At the band alignment in G0W0 (on r2SCAN's bands) level, the (001) surface of Sr2AlO3Cl (space group P4/nmm) shows an ionisation energy of the most stable surface (G₀W₀) of 7.70 eV and an electron affinity χ of the lowest-energy surface from G_0W_0 of 1.24 eV.